First-principles data

crystal & space group & case & theory & result \\
\hline
hexagonal ZrO & - & at 15 GPa & DFT (LDA) & D(E) averaged from about 0.2 eV below to about 0.2 eV above E$_F$ 0.044 states/eV per atom \\
Fe5SbAs3 & Imm2 & - & DFT-HSE06 & D(E) averaged from about 0.2 eV below to about 0.2 eV above E$_F$ 0.278 states/eV per atom; electron spin polarization in an energy window around E$_F$ 1.36 %; largest local magnetic moment (spin contribution) 2.887 Bohr magnetons \\